Calculated properties

Compound	Symmetry	Case	Theory	Elastic constant C33 [GPa]	Elastic constant C44 [GPa]	Poisson's ratio (Hill average)	Longitudinal speed of sound in a polycrystal [km/s]	Transverse speed of sound in a polycrystal [km/s]	Elastic Debye temperature [K]
TaAg5Zn4	P4/mmm	-	r2SCAN	124.5	66.69	0.362	3.994	1.857	247.6
Zr2Te	P63/mmc	at the lattice parameters of Ti2Te	PBEsol	330.5	69.16	0.385	5.430	2.349	293.9
Hf2Cu2PbSiAs2	P-4m2	on the lattice of Hf2Cu2GeSiAs2	PBEsol	227.7	81.79	0.284	5.040	2.769	367.0
RbInS2	R-3m	on the lattice of RbRhS2	PBEsol	161.3	59.34	0.351	5.502	2.634	322.7